{"compound": "(110)-oriented MoCoSi surface", "space_group": "F-43m", "system": "t_film = 5.8 Å", "method": "DFT-PBEsol", "net moment [μB/atom]": 0.0}
{"compound": "Ti3Nb2CN4", "space_group": "I4mm", "system": "neutral N vacancy (site 2 of 4), 50-atom cell, from the pure elements", "method": "SOGGA", "remark": "doubtful: it includes the strain energy of another functional's geometry", "defect formation energy [eV]": 2.7}